Computed values

amorphous HfO2 with 6.7 OH per nm², reaction O-[C3H9Si]* + InCp → O-In* + [C3H9Si]C5H5 (InCp = (cyclopentadienyl)indium) at a full inhibitor layer of (dimethylamino)trimethylsilane (bound by SiMe3(NMe2) + H* → SiC3H9* + C2H7N; 2.5 per nm²), less one molecule per cell,, 1.19 nm² cell, gas at 10 Pa / transition-state theory on optB88-vdW//r2SCAN+rVV10 (remark: not checked against measurements; one patch of a glass that a learned potential made; with estimated vibrations) / log10 of the rate constant of the reaction from the adsorbed state in s⁻¹ (250 °C) -11.9
bare Ru(0001), reaction HfCl4 → HfCl3* + Cl* at a full inhibitor layer of butyltrihydroxysilane (bound by Si(nBu)(OH)3 → SiC4H11O3* + ½ H2; 5.1 per nm²), less one molecule per cell,, 1.57 nm² cell, gas at 10 Pa / transition-state theory on optB88-vdW//r2SCAN+rVV10 (remark: not checked against measurements; from a constrained structure, not a true saddle; the rate leaves out the wait in a deeper state, so may be far too fast; the reference layer relaxed to a lower form; the top may be a constrained point on the way into the layer; with estimated vibrations) / log10 of the rate constant of the reaction from the adsorbed state in s⁻¹ (250 °C) 3.6
bare tungsten(110), reaction [C4H9S]* + HfCp(NMe2)3 → NMe2* + [C4H9S]Hf(C5H5)(NMe2)2 (HfCp(NMe2)3 = (cyclopentadienyl)tris(dimethylamido)hafnium) at a full inhibitor layer of butanethiol (bound by BuSH → C4H9S* + ½ H2; 6.1 per nm²), A = 1.48 nm², P = 10 Pa / transition-state theory on optB88-vdW//r2SCAN+rVV10 (remark: not checked against measurements; an inhibitor lifts off the surface, over an unknown barrier; from a constrained structure, not a true saddle; with estimated vibrations) / log10 of the rate constant of the reaction from the adsorbed state in s⁻¹ (250 °C) -73.0
TiN(100) (clean surface), reaction RuCpEt(CO)2 → Ru(C5H5)Et(CO)* + CO* (RuCpEt(CO)2 = dicarbonyl(cyclopentadienyl)(ethyl)ruthenium), A = 1.16 nm², P = 10 Pa / transition-state theory on optB88-vdW//r2SCAN+rVV10 (remark: r2SCAN+rVV10 missed its lab check on sticking probabilities; with estimated vibrations) / log10 of the rate constant of the reaction from the adsorbed state in s⁻¹ (250 °C) 3.8
amorphous SiO2 with 4.1 OH/nm², reaction Ru(PhEt)(Et-chd) → Ru(PhEt)* + Et-chd (Ru(PhEt)(Et-chd) = (1-ethyl-1,4-cyclohexadiene)(ethylbenzene)ruthenium) at a full inhibitor layer of (dimethylamino)trimethylsilane (bound by SiMe3(NMe2) + H* → SiC3H9* + C2H7N; 2.8 per nm²), A = 1.45 nm², P = 10 Pa / transition-state theory on rev-vdW-DF2//r2SCAN+rVV10 (remark: not checked against measurements; a higher saddle may lie on the way; crowded by its periodic images; from a constrained structure, not a true saddle; one patch of a glass that a learned potential made; the constraint may raise the top; the slab has a lower form; the true top may be higher; with estimated vibrations) / log10 of the rate constant of the reaction from the adsorbed state in s⁻¹ (250 °C) -26.9
bare copper(111), reaction HfCp2Me2 → HfC11H13* + CH3* (HfCp2Me2 = bis(cyclopentadienyl)dimethylhafnium) at a full inhibitor layer of 3-hexyne (bound by hexyne → C6H9* + ½ H2; 2.7 per nm²), A = 1.48 nm², P = 10 Pa / transition-state theory on optB88-vdW//r2SCAN+rVV10 (remark: not checked against measurements; a higher saddle may lie on the way; a surface atom is drawn up, over an unknown barrier; an unconfirmed saddle; with estimated vibrations) / log10 of the rate constant of the reaction from the adsorbed state in s⁻¹ (250 °C) -22.3
bare molybdenum(110), reaction [C4H9S]* + Ta(NtBu)(NMe2)3 → NMe2* + [C4H9S]Ta(NtBu)(NMe2)2 (Ta(NtBu)(NMe2)3 = (tert-butylimido)tris(dimethylamido)tantalum) at a full inhibitor layer of butanethiol (bound by BuSH → C4H9S* + ½ H2; 5.9 per nm²), A = 1.54 nm², P = 10 Pa / transition-state theory on optB88-vdW//r2SCAN+rVV10 (remark: not checked against measurements; a surface atom is drawn up, over an unknown barrier; an inhibitor lifts off the surface, over an unknown barrier; from a constrained structure, not a true saddle; with estimated vibrations) / log10 of the rate constant of the reaction from the adsorbed state in s⁻¹ (250 °C) -71.6